1. nitrogen dangling bond with two Si neighbours and one Ga neighbour plus an added F atom, near the interface of Si3N4 grown on the polar faces of Al0.25Ga0.75N, a-Si3N4, 1.4 Å from interface 1 on metal-polar Al0.25Ga0.75N(0001): r²SCAN (remark: one site in one model; a lower structure may be missing; the passivant doesn't stay bonded at the defect; the defect moves or rebonds away from this site; the same calculation in HSE06 missed its lab check) Fermi level position above the Al0.25Ga0.75N VBM where the stable charge state changes between -1 and -2 2.23 eV
2. interstitial O near the interface of SiO2 on the polar faces of Al0.25Ga0.75N, 0.5 Å into the amorphous SiO2 from interface 2, the N face, (000-1), of Al0.25Ga0.75N against SiO2, bonded to 1 Ga + 1 Si at charge +2, bonded to 1 Ga + 1 Si at charge -2: r²SCAN (remark: one site in one model; the defect moves or rebonds away from this site; the same calculation in HSE06 missed its lab check) Fermi level position above the Al0.25Ga0.75N VBM where the stable charge state changes between +1 and 0 0.43 eV
3. N-vacancy defect near the interface between Al2O3 and Al0.25Ga0.75N(0001), 6.1 Å into Al0.25Ga0.75N from interface 2, N-face Al0.25Ga0.75N (000-1) / Al2O3, 4-fold Ga coordination: TASK (remark: one site in one model; the same calculation in HSE06 missed its lab check) Fermi level position above the Al0.25Ga0.75N VBM where the stable charge state changes between +1 and -1 2.93 eV